First-principles data

Compound, Space group, Method, Remark, Net magnetic moment [μB per atom]
NiAs-type titanium monotelluride, P63/mmc, GGA-PBE, -, 0.0
F6Hg2OZn2, Fd-3m, r²SCAN, -, 0.0
Ge5O3(BO3)2Te4, C2, GGA-PBE, -, 0.0
zavaritskite (BiOF), P4/nmm, vdW-DF-cx, -, 0.0
Cl2MgTe2W, P3m1, r2SCAN+rVV10, -, 0.0
K3NaS2, Ibam, HSEsol, -, 0.0
BP, P-6m2, r²SCAN, -, 0.0
AlPt3Y2, Immm, r²SCAN, -, 0.0
BaNi2Si2, Cmcm, r2SCAN+rVV10, -, 0.0
BaBi3O4Te2, Amm2, r²SCAN, -, 0.0
F6LiRb2Sc, Fm-3m, GGA-PBE, -, 0.0
AlCo2Nb2Sb, I-42d, GGA-PBE, -, 0.0
potassium aurate, Pmmm, r²SCAN, -, 0.0
SrEuHf2O6, Cmmm, r²SCAN, the magnetic order is undecided, 0.0
Cs2F6MgMn, P-6m2, r2SCAN+U, -, 0.0
CrNaO4Ti, Pmma, r²SCAN, -, 0.0
MoNaO2, R-3m, r²SCAN, -, 0.0
MnNiO6Te, P312, r2SCAN+U, -, 0.0
sodium germanide, C2/c, r2SCAN+rVV10, -, 0.0
AgLuSe2, P-3m1, r²SCAN, -, 0.0
GaI2Br, P21/c, r2SCAN+D4, -, 0.0
MoPa2U, Fm-3m, GGA-PBE, -, 0.7
Br2Cl8Pd5, P-1, r2SCAN+rVV10, -, 0.0
Fe2NaO4Rb, Pc, r²SCAN, -, 0.0
Lu2WO6, P42/mnm, GGA-PBE, -, 0.0
Ca2IrLi, Fm-3m, r²SCAN, -, 0.0
AgAuCs2, Fm-3m, r²SCAN, -, 0.0
O3-potassium chromite, -, HSE06, -, 0.0
NaNi3ScO5, P2/m, r²SCAN, -, 0.0
CaO6PbV2, I4mm, r²SCAN, -, 0.0
As2CaO6, P-31m, GGA-PBE, -, 0.0
CaZnPH, P4/nmm, GGA-PBE, -, 0.0